Calculated properties

titanium(IV) sulfide in R3m / LDA (remark: without LO-TO splitting) / highest zone-center phonon frequency 387 cm⁻¹
Hf$_{3}$C$_{2}$P in P-3m1 / GGA-PBEsol (remark: without LO-TO splitting) / highest zone-center phonon frequency 617 cm⁻¹